DFT-r2SCAN gives UMnBaKO6 [P4/nmm] a magnetic moment of 0.00 μB/atom.
DFT-r2SCAN gives PtBeBr6 [Ibam] a magnetic moment of 0.00 μB/atom.
HSE06+D3 gives InNHCl [Pmn2_1] a magnetic moment of 0.00 μB/atom.
DFT-HSE06 predicts that VAlLaSrO6 [I-4] has a magnetic moment of 0.00 μB/atom.
r2SCAN+rVV10 gives Cs2GeCl4 [P21212] a magnetic moment of 0.00 μB/atom.
DFT-r2SCAN predicts that B2O3 [Cmcm] has a magnetic moment of 0.00 μB/atom.
DFT-r2SCAN gives CuIr2Mn [P4/nmm] a magnetic moment of 0.00 μB/atom.
r2SCAN+rVV10 predicts that TiN has a magnetic moment of 0.00 μB/atom.
r2SCAN+D4 gives Nb2S [P6_3/mmc] a magnetic moment of 0.00 μB/atom.
DFT-r2SCAN predicts that NbNiO4 [C2/m] (remark: the magnetic order is undecided) has a magnetic moment of 0.17 μB/atom.
DFT-r2SCAN predicts that RuNi2Fe2Mn3Zr4 [Amm2] has a magnetic moment of 0.00 μB/atom.
DFT-r2SCAN predicts that Pt3BaO4 [Pm-3n] has a magnetic moment of 0.00 μB/atom.
DFT-r2SCAN gives Al8NiSc2 [P4/mmm] a magnetic moment of 0.00 μB/atom.
DFT-r2SCAN gives Ti5Fe4Hg2 [I4/mmm] (remark: the magnetic order is undecided) a magnetic moment of 0.00 μB/atom.
DFT-r2SCAN gives V5B2HS [I4/mcm] a magnetic moment of 0.00 μB/atom.
DFT-r2SCAN gives MgCdBe2Te4 [I-4] a magnetic moment of 0.00 μB/atom.
DFT-r2SCAN gives CuPt5RuNi5 [Pmmm] a magnetic moment of 0.68 μB/atom.
DFT-r2SCAN predicts that TaSr2N3 [Cmcm] has a magnetic moment of 0.00 μB/atom.
DFT-r2SCAN gives Co2V [P4_2/mnm] a magnetic moment of 0.72 μB/atom.
DFT-r2SCAN gives ScYO3 [P6_3cm] a magnetic moment of 0.00 μB/atom.
r2SCAN+rVV10 gives SnMgAg2Se4 [I-4] a magnetic moment of 0.00 μB/atom.
r2SCAN+U gives Mn2As2O7 [C2/c] a magnetic moment of 0.00 μB/atom.
DFT-r2SCAN predicts that FeNi2Zn [Fm-3m] has a magnetic moment of 1.06 μB/atom.
r2SCAN+rVV10 gives CsGe4Nb16Te16 [P4/m] a magnetic moment of 0.00 μB/atom.
DFT-r2SCAN predicts that BaSr2As2O8 [R-3m] has a magnetic moment of 0.00 μB/atom.
DFT-PBEsol predicts that In2Y4KN3 [R-3m] has a magnetic moment of 0.00 μB/atom.
DFT-r2SCAN predicts that YNdB2N4 [C2] (remark: 4f moments left out) has a magnetic moment of 0.00 μB/atom.
r2SCAN+rVV10 predicts that Rh2MgCa6 [Immm] (remark: the magnetic order is undecided) has a magnetic moment of 0.06 μB/atom.
r2SCANh gives WN2 [P6_422] a magnetic moment of 0.00 μB/atom.
PBE0 gives BiLu2O3Cl3 [P2_1/m] a magnetic moment of 0.00 μB/atom.
DFT-r2SCAN gives KSiTe2 [Fmm2] a magnetic moment of 0.00 μB/atom.
rev-vdW-DF2 predicts that BiSiS3 [R-3] has a magnetic moment of 0.00 μB/atom.